Calculated properties

crystal  space group  theory  average volume per atom [A^3/atom]
ZnBaPH  P3m1, no. 156  MACE-MPA-0+D3(BJ) (machine-learned potential)  19.1